Computed values

Calculations on an O atom (bonded to 1 In, 1 Ga and 1 Zn; to 1 In, 1 Ga and 2 Zn without the defect; 2.60 Å from the defect) at interstitial H (charge -1; as a hydroxyl; nearest metals Zn at 2.2 Å, Zn at 2.4 Å, Zn at 2.4 Å, Ga at 2.6 Å and In at 2.9 Å) in amorphous In-Ga-Zn oxide (In:Ga:Zn = 1:1:4) with HSE06 on r2SCAN geometries (remark: such values missed their lab check; a learned potential made the glass; it may ionize in a larger cell; metals trap two of the electrons, and in HSE06 such forms are almost never as stable as charge +1) yield a ¹⁷O quadrupole coupling C_Q (eQV_zz/h) of 4.65 MHz.

Calculations on Au in Fm3̄m, cubic (in tension along [100], other stresses relaxed) with r²SCAN (remark: past the first instability in r2SCAN) yield a d(Au–Au) (most elongated Au–Au bond, tensile strain ε = 10%) of 3.015 Å, a d(Au–Au) (most elongated Au–Au bond, tensile strain ε = 12.5%) of 3.045 Å, a d(Au–Au) (most elongated Au–Au bond, tensile strain ε = 15%) of 3.077 Å, a d(Au–Au) (most elongated Au–Au bond, tensile strain ε = 17.5%) of 3.110 Å, a d(Au–Au) (most elongated Au–Au bond, tensile strain ε = 20%) of 3.145 Å and a d(Au–Au) (most elongated Au–Au bond, tensile strain ε = 22.5%) of 3.182 Å.

With GGA-PBEsol, we obtain for oxygen-deficient ferroelectric o-phase ZrO₂ (Pca2_1), uncompensated, O-site vacancy fraction 4.69% (stress-free, Zr32O61 cell, single domain, axis 1 the long one and 3 along the polarization as counted from fluorite) (remark: not checked against measurements) a stiffness coefficient C44 of 81 GPa, a stiffness coefficient C55 of 86 GPa and a stiffness coefficient C66 of 121 GPa.

With r²SCAN, we obtain for the point defect N_O in monoclinic HfO₂ (on the O site with 3 Hf neighbours at a mean 2.08 Å, net spin 1 μB at charge +6 and 0 μB at charge +5, in a metastable form at charge +5) (remark: it has rearranged away from the named sites; an unsure charge correction; other motions may carry the capture; one charge would lose its carrier to a band; from an extrapolated curve; such barriers missed their lab check, and real ones can be far lower) a Marcus electron-capture barrier, q = +6 of 1.72 eV.

With r²SCAN, we obtain for a Ga atom (bonded to 4 O; 3.55 Å from the defect) at an O vacancy (charge +2; the missing O was bonded to 1 Ga and 3 Zn; nearest metals Ga at 2.5 Å, Zn at 2.6 Å, Zn at 2.7 Å, Zn at 2.8 Å and Ga at 3.6 Å) in a-Ga-Zn-O (cation ratio Ga:Zn = 1:1) (remark: not checked against measurements; a learned potential made the glass; includes a lasting rearrangement of the glass; without the cell's charged background, about 0.2 eV higher per unit of positive charge; with the core hole its sign may differ) a ΔEB(Ga 1s, initial state) with respect to the pristine-film Ga average of 0.32 eV and a defect-induced initial-state shift in the Ga 1s binding energy of the same atom of 0.32 eV.

Calculations on the reaction Co(tmeda)* → Co* + tmeda* on Si-terminated CoSi2(111) (tmeda: tetramethylethylenediamine) with RPBE//rev-vdW-DF2 yield an activation energy from the adsorbed reactant of 0.51 eV.

With r2SCAN+rVV10, we obtain for rock salt Al0.67Sc0.33N with compensating vacancies on 4.17% of the cation sites and compensating vacancies on 4.17% of the N sites (stress-free, one quasi-random Al30Sc16N46 cell) (remark: the same calculation in HSE06 missed its lab check) a calculated Eg (counting any defect levels) of 1.78 eV.

Calculations on [MoO₃Cl₂(H₂O)]2- in aqueous media (octahedral, singlet) with ωB97M-V/SMD//B3LYP-D4 with 12 explicit outer waters yield an intrinsic atomic orbital charge summed over the explicit outer waters of -0.39 e.